Calculated properties

According to HSE, an O vacancy near the interface of orthorhombic Hf0.5Zr0.5O2(100) on amorphous SiO2 (0.3 Å into the orthorhombic Hf0.5Zr0.5O2 from interface 2, at a site bonded to 1 Hf + 1 Si + 1 Zr) (remark: one site in one model; shallow levels aren't counted; the defect moves or rebonds away from this site; a charge that is stable in HSE06 wasn't tried in r2SCAN) has a q_stable at EF = E_VBM of orthorhombic Hf0.5Zr0.5O2 of 2 e and a stable charge state (EF at CBM of orthorhombic Hf0.5Zr0.5O2) of -2 e.
According to r²SCAN on r²SCAN+rVV10 geometries, a C atom (in C5H9O2; bonded to 2 O and C) of reacted tBuCOOH (split into C5H9O2 (on Hf) and H (on O)) on amorphous HfO2 with 6.7 OH groups/nm² (at a coverage of 0.84/nm²) (remark: one small patch, and a learned potential made the glass; other products may be lower; less sure, as electrons probably drifted into a level that the hole pulls down) has a Q_Bader of C (final state, incl. core-hole charge) of 0.45 e and a Bader electrons gained by the adsorbate upon core-hole creation (overestimates the charge transfer) of 0.20.